Computed values

[PET-OMAD-S (machine-learned potential)] LaInCuTeSe2 in Pm (remark: without LO-TO splitting): highest optical phonon frequency at Γ = 189 cm-1